Calculated properties

| compound | symmetry | system | functional | remark | result |
|---|---|---|---|---|---|
| M'-LuTaO₄ | P2/c | biaxial ε∥ = -1.2%, (100) plane | AM05 | - | computed minimum direct band gap 4.345 eV |
| ScIrSi₃ | I4mm | - | r2SCAN | without LO-TO splitting | highest-frequency Γ mode without LO–TO splitting 459 cm-1 |
| YPt₄CuGa₂ | P4/mmm | - | r²SCAN+SOC | - | V/N 16 Å³/atom |
| ordered SnS₀.₈Te₀.₂ | R3̄m | constrained to the Pb₅S₄Te lattice | r2SCAN | without LO-TO splitting | highest-frequency Γ mode without LO–TO splitting 202 cm-1 |
| V₂CoSi₂ | Immm | - | PBEsol | - | E_form -0.5 eV per atom |
| InGaBAs₃ | Cm | - | r2SCAN | - | harmonic mean of the directional hole effective masses 0.107 m0 |
| NaAlS₂ | I4̄m2 | - | r2SCAN | doubtful | CBM effective mass 0.29 m0 |
| AgAlSnS₄ | I4̄ | - | HSE06 | - | computed band gap 2.8 eV |
| Y₂Au₂Al | Cmmm | - | HSE06 | - | bulk modulus B0 80 GPa |
| LaY3Sb2Se2 | Pm | - | r²SCAN+SOC | - | V/N 28 Å³/atom |
| TeS₂ | C2 | +3.6% (100) biaxial strain, out-of-plane dimension fixed | HSE06+D3(BJ) | - | computed minimum direct band gap 1.911 eV |
| GeO | Imm2 | at 4 GPa | optPBE-vdW | - | computed band gap 1.7 eV |